First-principles data

Compound; Symmetry; Functional; Result
tetragonal LiRbTe; P4/nmm; HSE06 under pressure (with r²SCAN+rVV10's cells and pressures); HSE06 volume deformation potential of the minimum direct band gap -3.82 eV
monoclinic WCr2Te6; P21/m; GGA-PBE; V/N 29 Å3/atom
rhombohedral CoCsF3; R-3m; r²SCAN; total magnetic moment per atom 0.0 Bohr magnetons per atom
monoclinic CrMnSeS; Cm; HSE; calculated energy band gap 1.8 eV